Simulation summary

With PBEsol+D3, we obtain for tetragonal SrMgCu₂ (space group P4/mmm) a density of states within about 0.4 eV of the Fermi level of 0.449 states/eV per atom.
With r²SCAN, we obtain for cubic Ti₆MoFe (space group Pm-3) a density of states within about 0.4 eV of the Fermi level of 1.643 states/eV per atom.
With HSE, we obtain for tetragonal MoWFe₂Pt₄ (space group P4/mmm) (1 + 1 superlattice) a density of states within about 0.4 eV of the Fermi level of 0.356 states/eV per atom, a spin polarisation near the Fermi level of -14.19 % and a largest spin moment on one atom of 3.451 μB.
Calculations on monoclinic TaNbS (space group P2₁/m) (2 + 2 superlattice) with r²SCAN+D3(BJ) yield a density of states within about 0.4 eV of the Fermi level of 0.511 states/eV per atom.
With HSE, we obtain for tetragonal Au₂NiGa (space group I4/mmm) a density of states within about 0.4 eV of the Fermi level of 0.337 states/eV per atom.
With rSCAN, we obtain for tetragonal Hf₂Rh₃ (space group I4/mmm) a density of states within about 0.4 eV of the Fermi level of 0.598 states/eV per atom.
With LDA (VWN), we obtain for orthorhombic V₁₀PtRh (space group Pmmm) (1 + 1 superlattice) a density of states within about 0.4 eV of the Fermi level of 0.882 states/eV per atom.
Calculations on monoclinic Ti₂HfTaC₂N₂ (space group C2/m) (2 + 2 superlattice) with HSE yield a density of states within about 0.4 eV of the Fermi level of 0.272 states/eV per atom.
With MS-PBEl, we obtain for tetragonal BaCu₃Si (space group P4/nmm) a density of states within about 0.4 eV of the Fermi level of 0.470 states/eV per atom.
Calculations on cubic V₆GaIr (space group F4₁32) (2 + 2 superlattice) with r²SCAN yield a density of states within about 0.4 eV of the Fermi level of 0.978 states/eV per atom.
With PBEsol+SOC, we obtain for rhombohedral Ta₃Nb₃GaPt (space group R3) (1 + 1 superlattice) a density of states within about 0.4 eV of the Fermi level of 1.096 states/eV per atom.
Calculations on Ti2ON (space group P-62m) (2 + 2 superlattice) with vdW-DF3-opt2 yield a density of states within about 0.4 eV of the Fermi level of 0.510 states/eV per atom.